Calculated properties

## Ni2Si in Pnma, dilute Pt solute
r²SCAN results
remark: it replaces Ni
dissolution energy at saturation: 0.46 eV
misfit volume ΔV: 6.3 Å³ per solute atom

## (10-11)-oriented K3Mn2O8 surface in R-3m, top layer K, then K and O
r²SCAN results
work function Φ: 3.18 eV

## diamond cubic Si in Fd-3m, Al on Si's site next to interstitial Co
HSE06 results
Eb (positive = bound) for Fermi level at the valence band maximum: 0.67 eV
Eb (positive = bound) for Fermi level in the middle of the gap: 0.67 eV
Eb (positive = bound) for Fermi level at the conduction band minimum: 0.61 eV
Eb (positive = bound) for neutral defects: 1.76 eV

## C8H12Li2N2O13 in P21/m, (010) surface, ending in 2 H over C2HO2, from the bulk band edges
HSE06 results
EA: 5.22 eV

## monoclinic Bi2Te2O5(TeO3)2, Bi vacancy, 4e site (0.14, 0.12, 0.08)
HSE06 results
(1−/3−) level relative to the valence band maximum: 1.40 eV
(1−/3−) level's depth below the conduction band minimum: 2.67 eV

## Rb2PdC2 in P-3m1, (11-20) surface, ending in Rb2PdC2 over Rb2PdC2, from the bulk band edges
HSE06 results
IP: 3.40 eV

## Zn3BeS4 in I-42m, F on S's site
r2SCAN with HSE06 band edges results
(1+/1−) level relative to the valence band maximum: 2.49 eV
(1+/1−) level's depth below the conduction band minimum: 1.51 eV

## KBOF2 in P21/c, S on F's site, site 4e at 0.09 0.72 0.37
r2SCAN with HSE06 band edges results
number of unpaired electrons (q = +3): 0.00
number of unpaired electrons (q = +2): 1
number of unpaired electrons (q = +1): 0.00
number of unpaired electrons (q = 0): 1
number of unpaired electrons (q = -1): 0.00